compound; space group; system; theory; remark; result
MgZnO2; R-3m; (10-10) surface, 4.3 Å film; DFT (r2SCAN); -; valence band maximum below the vacuum level 4.14 eV
CoNiTe4; P-3m1; (10-10) surface, 10.0 Å film; DFT (PBE); -; "mean nearest-neighbour (NN) spacing 2.508 Å; z_max − z_min of the slab's atomic positions 8.650 Å; closest atom–atom distance 2.462 Å"
(112̄0)-oriented In₅P₃AsSb surface; R3m; 8.7 Å film; DFT (PBEsol); -; CBM depth below vacuum 3.92 eV
TiTaRuCo intermetallic; P4mm; -; DFT (PBE); -; mean atomic volume 14.7 A^3/atom
NbCd₃ intermetallic; Pm3̄m; (1 1 1) surface plane, 9.8 Å film; DFT (PBEsol); -; work function 4.17 eV
C; -; sheet; hybrid DFT (HSE06); doubtful; work function 4.29 eV
Al₂NP; R3m; -; PBE+D3(BJ); -; "lattice parameter a 3.446 Å; c-axis length 17.37 Å"
TaW intermetallic; Cmmm; -; DFT (PBE); -; "density of states N(E) averaged over approximately EF ± 0.2 eV 0.717 states/eV per atom; Fermi velocity averaged over the Fermi surface 6.565 10⁵ m/s"
MgLa₂Ni₂ intermetallic; P4/mbm; substitutional Zn on the Ni site (ZnNi), 25% Zn; DFT (r2SCAN); -; density of states N(E) averaged over approximately EF ± 0.4 eV 0.755 states/eV per atom
InAlP₂ (indium aluminum phosphide); Cm; (0 1 0) surface plane, 8.0 Å film; PBE+D3(BJ); -; valence band maximum below the vacuum level 5.58 eV
B1 barium monotelluride; -; -; hybrid DFT (HSE06); -; "calculated maximum bandgap in the neighbourhood of the Fermi energy 2.310 eV; calculated energy gap between occupied and unoccupied states 2.310 eV"
YCl3; C2/m; -; HSE06@PBE; -; calculated bandgap 6.10 eV